Computed values

Compound & Case & Functional & Remark & Result \\
\hline
clean ($\bar{1}$11)-oriented monoclinic ZrO$_2$ surface & Cl atom (in AlCl2; bonded to Al, and to Zr of the surface) of reacted AlCl3 (split into AlCl2 (on O and Zr) and Cl (on Zr)), adsorbed at an areal density of 0.75/nm² & r²SCAN ΔSCF on r²SCAN+rVV10 geometries & its lab check passed, but had no case like this; other products may be lower & chlorine 2p3/2 ionisation energy referred to the adsorbate-free surface's vacuum level after calibration against a single measured line 204.30 eV \\
reaction Ru(EtCp)2* → Ru(cyclo[C(CHCH3)CHCHCHCH])(EtCp)* + H* on Ru(0001) precovered with 7.5 O per nm² & slab area 1.59 × 10⁻¹⁴ cm² per cell & harmonic transition-state theory on RPBE//rev-vdW-DF2 & the barrier may be too high, as the path starts above the reactants' lowest state; may be too fast, as any rise to the separated fragments isn't counted; the reactant is unbound in this method, so this means little & log10 k$_{fwd}$ (s⁻¹) at 200 °C 3.4; log10 k$_{fwd}$ (s⁻¹) at 300 °C 5.1; log10 k$_{fwd}$ (s⁻¹) at 400 °C 6.3 \\